Computed values

free-standing La2O3 (01-11) thin film of 6 cation layers (hexagonal, P-3m1), indexed on a 3.9 × 3.9 × 6.1 Å cell, 2×1 cell, with 3 × (O replaced by 2 F) on each face per 55 Å² cell
functional: one-shot HSE06 on r²SCAN+rVV10 orbitals and geometries
remark: not checked against measurements; the k-mesh can miss a band edge
electron affinity measured from the bulk EC to the mean of the two surface vacuum levels: 1.76 eV

a free-standing (001) film of 6 cation layers cut from α-PbO2-type (Pbcn) TiO2, indexed on a 4.5 × 5.5 × 4.9 Å cell, 2×1 cell, with 2 HF taken up on each face per 50 Å² cell
functional: one-shot HSE06 on r²SCAN+rVV10 orbitals and geometries
remark: not checked against measurements; sensitive to the arrangement of H; one-shot gaps come out too wide in this compound; the k-mesh can miss a band edge
electron affinity averaged over both surfaces: 4.05 eV
calculated Eg (counting any surface states): 4.7 eV